DFT results

| Compound | Theory | Remark | Result |
|---|---|---|---|
| gas-phase abstraction WH2Cp2 + Cl → WHCp2 + HCl | r2SCAN-D4//ωB97X-D3(BJ) | the same calculation in ωB97M-V missed its lab check on activation energies; the saddle lies below the separated products; strong spin-orbit coupling is left out | enthalpy of the doublet transition state relative to the separated reactants at 298 K -154.1 kJ/mol |
| gas-phase reaction CoCp2 + HF → CoCpF + CpH | ωB97M-V//PBE0-D3(BJ) in PySCF | not checked against measurements; unsure, as CCSD(T) disagrees; a ground state's spin is unsure; the products need a change of spin; the barrier from the reactants' complex may be much higher | enthalpy of activation at 298 K (one step, relative to separated reactants) 83.6 kJ/mol |